amorphous InGaZnO4 of low density (5.53 g/cm³), O atom (bonded to 1 In, 1 Ga and 2 Zn at 1.87 to 2.48 Å), defect-free, quenched sample 2
functional: HSE06 on r2SCAN geometries
remark: such values missed their lab check; a learned potential made the glass
¹⁷O quadrupole coupling constant (C_Q): 3.43 MHz